DFT results

At the r2SCAN with HSE06's shift level, amorphous As41Ag5Se54 (remark: a learned potential made the glass; this method failed a lab check: Tauc gap, between like materials) shows a computed optical band gap (Tauc) of 1.30 eV.